Computed values

r2SCAN-L run on S2Se2Sn3Te2 (P-3m1), ordered P3m1 structure with 17% unlike-atom pairs (remark: doubtful: it includes the strain energy of another functional's geometry) finished: relative energy taking the P3m1 atomic ordering with 33% unlike-species pairs as zero = 0.034 meV/atom